DFT-PBEsol predicts that CoNiAl2 [P2/m] (-0.75% biaxial strain in the (010) plane) has a density of states within about 0.2 eV of the Fermi level of 0.718 states/eV per atom, a mean Fermi velocity of 3.397 10⁵ m/s, a spin polarisation near the Fermi level of -27.26 %, a largest spin moment on one atom of 0.527 μB, an energy relative to the unstrained cell of 1.266 meV/atom and a mean in-plane stress, positive in tension of -2.258 GPa.
As measured, FeRu2Si (Fm-3m) has an ordered moment of 3.7 μB (Heusler, L21/B2, for Fe, 4.2 K). DFT (r2SCAN) predicts that FeRu2Si [Fm-3m] has a density of states within about 0.2 eV of the Fermi level of 0.453 states/eV per atom, a mean Fermi velocity of 4.172 10⁵ m/s, a spin polarisation near the Fermi level of 74.51 % and a largest spin moment on one atom of 3.192 μB.